{"compound": "gas-phase dissociation EtPO3H2⁺ → CH2P(O)(OH)2 + CH3⁺", "system": "parent molecule: ethylphosphonic acid", "method": "ωB97M-V//ωB97X-D3(BJ)", "remark": "not checked against measurements", "dissociation energy at 0 K [eV]": 3.60}